Calculated properties

clean TiN(100) surface, (1,3-cyclohexadiene)(p-cymene)ruthenium adsorbed on a full inhibitor layer of butanethiol (bound by BuSH → C4H9S* + ½ H2; 5.6 per nm²), less one molecule per cell,, at a gas pressure of 10 Pa, in a 1.78 nm² simulation cell
functional: transition-state theory on r²SCAN+rVV10
remark: not checked against measurements; the reference layer relaxed to a lower form; with estimated vibrations
log10 of the equilibrium site occupancy (fraction of sites) by the intact molecule at 250 °C, neglecting reactions: -9.3

amorphous SiO<sub>2</sub> with 4.1 OH per 100 Å² of surface, reaction C2H6ClSi* + H2 → C2H7ClSi + H* at a full inhibitor layer of dichlorodimethylsilane (bound by SiMe2Cl2 + H* → SiC2H6Cl* + HCl; 2.8 per nm²), at a gas pressure of 10 Pa, in a 1.45 nm² simulation cell
functional: transition-state theory on rev-vdW-DF2//r²SCAN+rVV10
remark: r2SCAN+rVV10 missed its lab check on layers' densities and losses; one patch of a glass that a learned potential made; the slab has a lower form
Arrhenius activation energy of the reaction from the adsorbed state at 250 °C: 2.48 eV
log10(k/s⁻¹) from the adsorbed state at 250 °C: -14.0
log k<sub>b</sub> (base 10, backward reaction, s⁻¹) at 250 °C: -2.1
base-10 logarithm of the reactive sticking coefficient, 250 °C: -26.8

amorphous HfO2 with 6.7 OH per nm², reaction MoOCl4 → MoOCl3* + Cl*, 1.19 nm² cell, gas at 10 Pa
functional: transition-state theory on optB88-vdW//r²SCAN+rVV10
remark: r2SCAN+rVV10 missed its lab check on sticking probabilities; a lower path may exist; a proton moves first, over the path's highest saddle; one patch of a glass that a learned potential made; other bonds change too
log k<sub>b</sub> (base 10, backward reaction, s⁻¹) at 250 °C: 5.8
base-10 logarithm of the reactive sticking coefficient, 250 °C: -1.0

Ru (0001), bare, reaction [C6H17N2Si]* + RuCp2 → C5H5* + [C6H17N2Si]Ru(C5H5)* (RuCp2 = bis(cyclopentadienyl)ruthenium) at a full inhibitor layer of bis(dimethylamino)dimethylsilane (bound by SiMe2(NMe2)2 → SiC6H17N2* + ½ H2; 1.9 per nm²), less one molecule per cell,, at a gas pressure of 10 Pa, in a 1.57 nm² simulation cell
functional: transition-state theory on rev-vdW-DF2//r²SCAN+rVV10
remark: not checked against measurements; from a constrained structure, not a true saddle; with estimated vibrations
log10(k/s⁻¹) from the adsorbed state at 250 °C: -1.3

Cu (111), bare, reaction AlCl3 → AlCl2* + Cl* at a full inhibitor layer of aniline (bound by aniline → C6H6N* + ½ H2; 5.4 per nm²), less one molecule per cell,, 1.48 nm² surface unit cell
functional: r²SCAN+rVV10
remark: not checked against measurements; from a constrained structure, not a true saddle; the top may be a constrained point on the way into the layer
ΔE<sub>TS</sub> (vs. separated reactants): -0.29 eV
transition-state energy difference between the inhibited and uninhibited surfaces (inhibited − uninhibited, each at its best site): 1.15 eV

amorphous Al<sub>2</sub>O<sub>3</sub> with 7.2 OH per 100 Å² of surface, reaction C8H11O3Si* + H2 → C8H12O3Si + H* at a full inhibitor layer of trimethoxy(phenyl)silane (bound by SiPh(OMe)3 + H* → SiC8H11O2* + CH4O; 1.8 per nm²), at a gas pressure of 10 Pa, in a 1.11 nm² simulation cell
functional: transition-state theory on ωB97M-V//r²SCAN+rVV10
remark: r2SCAN+rVV10 missed its lab check on layers' densities and losses; crowded by its periodic images; one patch of a glass that a learned potential made; other bonds change too; the slab has a lower form; with estimated vibrations
log k<sub>b</sub> (base 10, backward reaction, s⁻¹) at 250 °C: 8.5

Si(100)-(2×1), with one H on each dimer atom, carrying the product of Mo(PhEt)2 → Mo(PhEt)* + PhEt (with further changes of bonds), reaction MoH2(PhEt)* + H2 → MoH2(H2)* + PhEt, at a gas pressure of 10 Pa, in a 1.18 nm² simulation cell
functional: transition-state theory on r²SCAN+rVV10
remark: not checked against measurements; a lower path may exist; the precursor's own reaction is doubtful; the products lie above the transition state
Arrhenius activation energy of the reaction from the adsorbed state at 250 °C: 1.75 eV
lg(A/s⁻¹) for the forward reaction of the adsorbed reactant, T = 250 °C: 11.3
log10(k/s⁻¹) from the adsorbed state at 250 °C: -5.5
base-10 logarithm of the reactive sticking coefficient, 250 °C: -23.2

W (110), bare, MoCl5 adsorbed on a full inhibitor layer of FC6H4NH2 (bound by FC6H4NH2 → C6H5NF* + ½ H2; 2.7 per nm²), 1.48 nm² surface unit cell
functional: optB88-vdW//r²SCAN+rVV10
remark: not checked against measurements; it binds more strongly between the inhibitors; the adsorbed precursor is ionized, so this holds only at about one per cell
E<sub>ads</sub> of the molecule (negative = bound): -1.66 eV

Si<sub>0.5</sub>Ge<sub>0.5</sub>(100) surface in which each Si–Ge dimer has OH on Si and H on Ge, with the OH alternating between the two sides of the row, reaction O-[C3H9Si]* + Ru(EtCp)2 → O-Ru(EtCp)* + [C3H9Si]EtCp (Ru(EtCp)2 = bis(ethylcyclopentadienyl)ruthenium) at a full inhibitor layer of (dimethylamino)trimethylsilane (bound by SiMe3(NMe2) + H* → SiC3H9* + C2H7N; 3.3 per nm²), less one molecule per cell,, 1.22 nm² surface unit cell
functional: optB88-vdW//r²SCAN+rVV10
remark: not checked against measurements; from a constrained structure, not a true saddle; one random arrangement of the alloy
ΔE<sub>TS</sub> (vs. separated reactants): 4.05 eV
activation barrier relative to the adsorbed state: 5.28 eV

amorphous MoO3 with 4.1 OH per nm² (a model of molybdenum's native oxide), carrying the product of Ru(chd)(CO)3 → Ru(chd)(CO)2* + CO, reaction Ru(chd)(CO)2* + H2 → Ru(chd)(CO)2(H2) (which leaves the surface), at a gas pressure of 10 Pa, in a 1.46 nm² simulation cell
functional: transition-state theory on HSE06-D3(BJ)//r²SCAN+rVV10
remark: not checked against measurements; a spin crossing wasn't calculated; its electronic state is in doubt; no saddle was found; one patch of a glass that a learned potential made; the barrier from the intact adsorbed state is unknown; the precursor's own reaction is doubtful
log10(r<sub>net</sub> / s⁻¹) per site at 150 °C, competing reactions neglected: -2.6
log10(r<sub>net</sub> / s⁻¹) per site at 250 °C, competing reactions neglected: -0.5
log10(r<sub>net</sub> / s⁻¹) per site at 350 °C, competing reactions neglected: 0.8
log10(r<sub>net</sub> / s⁻¹) per site at 450 °C, competing reactions neglected: 1.8